Simulation summary

[DFT-r2SCAN] Mn1 N2 Ta1 (Cmcm): ρ = 10.56 g/cm³, decomposition energy (negative if stable) = 97 meV per atom, cohesive energy of the solid = 6.10 eV per atom, density of states at the Fermi level = 0.13 per eV per atom
[DFT-r2SCAN] Co1 Cs1 H3 (P63/mmc): formation energy = -0.22 eV per atom
[r2SCAN+rVV10] Ca1 Na1 Sb1 (F-43m): net magnetic moment μ = 0.00 μ_B/atom
[r2SCAN+rVV10] K1 Rb1 S1 (Pnma): V/N = 31.6 A^3/atom
[r2SCAN+rVV10] Cs1 Ga1 Pd1 Se3 (Cmcm): formation energy = -0.78 eV per atom
[r2SCAN+rVV10] 3R-tungsten(IV) selenide: ρ = 9.13 g/cm³, decomposition energy (negative if stable) = -612 meV per atom, cohesive energy of the solid = 5.21 eV per atom; vs experimental value: WSe2 (P63/mmc): cohesive energy 5.13 eV per atom (heats of formation); WSe2 (hexagonal, P63/mmc): density 9 g/cm³
[DFT-PBE] CsHgPO4 (I-4): ρ = 5.18 g/cm³, decomposition energy (negative if stable) = 36 meV per atom, cohesive energy of the solid = 4.07 eV per atom
[DFT-r2SCAN] Cu7 La1 O12 (Im-3): formation energy = -1.04 eV per atom
[DFT-HSE06] Al1 B2 Ga1 O6 (R-3): net magnetic moment μ = 0.00 μ_B/atom
[DFT-r2SCAN] Cu1 Mn2 Na1 P2 (P4/nmm): ρ = 4.31 g/cm³, decomposition energy (negative if stable) = 15 meV per atom, cohesive energy of the solid = 3.56 eV per atom
[r2SCAN+rVV10] Cl3 Cu1 O1 Tc1 (Pmmn) (remark: the magnetic order is undecided): max. atomic moment = 0.11 μ_B, saturation magnetization = 0.00 T, absolute value of the spin polarization at E_F = 0.0 %, min(E_non-FM) − E_FM = 0.0 meV per magnetic atom
[DFT-r2SCAN] kesterite AZTS: net magnetic moment μ = 0.00 μ_B/atom
[DFT-r2SCAN] Al3 P1 Se3 (Pc): net magnetic moment μ = 0.00 μ_B/atom
[DFT-r2SCAN] B4 Co6 Lu1 Ta1 (P6/mmm), NSP calculation: ρ = 10.39 g/cm³, cohesive energy of the solid = 5.81 eV per atom, density of states at the Fermi level = 0.441 per eV per atom
[DFT-PBE] Fe6Pd6Pt (R-3): net magnetic moment μ = 1.54 μ_B/atom
[r2SCAN+U+rVV10] MnScO3 (P21/c): net magnetic moment μ = 0.80 μ_B/atom
[G0W0 with the Bethe-Salpeter equation (from r2SCAN)] CsBrCl2 (Pnma): theoretical optical band gap (G0W0-BSE) = 3.03 eV, lowest direct exciton energy (G0W0+BSE) = 3.08 eV, theoretical exciton binding energy E_b accounted for in the optical band gap = 2.43 eV
[DFT-r2SCAN] Co1 F8 Ru1 (C2/m): net magnetic moment μ = 0.50 μ_B/atom
[r2SCAN+rVV10] Cs3Cm2Br9 (P-3m1): V/N = 37.6 A^3/atom
[DFT-r2SCAN] Rb3 Ta1 Te5 (P63/m): net magnetic moment μ = 0.00 μ_B/atom
[DFT-HSE06] potassium aluminium sulfate (KAl(SO4)2) (C2/m): theoretical bandgap energy = 7.77 eV
[DFT-r2SCAN] La1 Ni1 Pt4 (P6/mmm): ρ = 15.25 g/cm³, decomposition energy (negative if stable) = -3 meV per atom, cohesive energy of the solid = 5.99 eV per atom, density of states at the Fermi level = 0.66 per eV per atom
[r2SCAN+U+rVV10] zinc manganese oxide (ZnMn2O4) (Fddd): ρ = 5.29 g/cm³; vs experimental value: ZnMn2O4 (hetaerolite, I41/amd): density 5.18 g/cm³
[DFT-r2SCAN] NaTa(BO3)2 (R-3): modulus of elasticity in shear = 44 GPa, modulus of elasticity in tension = 108 GPa